First-principles data

Compound  Space group  Case  Theory  Remark  Result
Cu diffusion along the coincidence interface of Ru(0001) with β-Si3N4(0001)  -  25:3 coincidence cell, rotation angle 30°, Si3N4 strained by 2.6% and 2.6%  RPBE  the same calculation in r2SCAN missed its lab check; an idealized interface  activation energy including any defect formation (along [2-1-10]) 3.15 eV; activation energy including any defect formation (along [01-10]) 3.15 eV; activation energy in the easiest direction minus the bulk's -1.28 eV; activation energy in the easiest direction minus the bulk's, plus the segregation energy -2.23 eV
O vacancy near the o-HfO2(100)/a-Al2O3 interface  -  orthorhombic HfO2, 4.6 Å from interface 2, Hf CN = 3  r2SCAN meta-GGA  one site in one model; a metastable level in HSE06; the same calculation in HSE06 missed its lab check  transition level above valence band of orthorhombic HfO2 (0/-1) 4.59 eV; transition level above valence band of orthorhombic HfO2 (-1/-2) 4.36 eV
amorphous In-Ga oxide (In:Ga = 3:1)  -  O atom (bonded to 3 In and 1 Ga; to 2 In and 1 Ga without the defect; 3.21 Å from the defect) at an O vacancy with one H 3.7 Å away (charge -1; as H on metal; the missing O was bonded to 2 In and 1 Ga; the metals nearest to the vacant site are In at 2.0 Å, In at 2.0 Å, In at 3.4 Å, In at 3.4 Å and In at 3.5 Å)  r2SCAN meta-GGA  such values missed their lab check; a learned potential made the glass; metals trap two of the electrons, and in HSE06 such forms are almost never as stable as charge +1  quadrupole coupling C_Q of ¹⁷O -2.56 MHz; field-gradient asymmetry η 0.85
aluminum (Al)  Fm-3m  random distribution of Ti on the Al sublattice, concentration of 12.0 per 100 host sites  DFT (PBEsol)  -  density 3.04 g/cm³; volume change from the perfect crystal with as many sites (uncertain by 0.5 points or more) -0.7 %
magnesium oxide (MgO)  -  complex formed by Ga incorporated on the Mg sublattice and interstitial H, charge +1, spin 1/2, about C4v symmetry, nucleus: Mg with 6 O at 2.04 to 2.20 Å and 1 H at 2.28 Å, 2.28 Å from the atom with the most spin, mean of 4 alike  HSE06 hybrid DFT  this charge is never the stable one; the isotropic part lacks core polarization  isotropic ²⁵Mg hyperfine coupling a 0.53 MHz; axial ²⁵Mg hyperfine coupling b (A∥ = a + 2b) -0.15 MHz
zinc oxide (ZnO)  -  complex formed by N incorporated on the O sublattice and Na incorporated on the Zn sublattice, lowest-energy configuration for each charge state  HSE06 hybrid DFT  not checked against measurements  change in formation energy at a hydrostatic volume change of -1.5% (charge -1, Fermi level at the valence band top) 89 meV; change in formation energy at a hydrostatic volume change of +1.5% (charge -1, Fermi level at the valence band top) -93 meV; change in formation energy at -2% biaxial strain in the (001) plane (charge -1, Fermi level at the valence band top) 168 meV; change in formation energy at +2% biaxial strain in the (001) plane (charge -1, Fermi level at the valence band top) -189 meV; change in formation energy at -1% strain under uniaxial stress along [100] in the most favourable orientation (charge -1, Fermi level at the valence band top) 7 meV; change in formation energy at +1% strain under uniaxial stress along [100] in the most favourable orientation (charge -1, Fermi level at the valence band top) -43 meV
clean TiN(100) slab  -  surface Ti atom (bonded to 5 N, and to C of the adsorbate; 0.1 Å above the adsorbate-free surface's top heavy atom; one of 2 alike) beside intact adsorbed C2H2, surface coverage 0.86 nm⁻²  RPBE ΔSCF on r2SCAN+rVV10 geometries  its lab check passed, but had no case like this  core-level Ti 2p3/2 binding-energy shift (relative to the substrate's own line) 0.19 eV
the reaction CH3CH(CH3)O* → CH3C(CH3)O* + H* on Si/Ti-terminated C54-TiSi2(131) (axes a < b < c)  -  -  optB88-vdW//rev-vdW-DF2  the same calculation in rev-vdW-DF2 missed its lab check  activation barrier from the adsorbed reactant 1.14 eV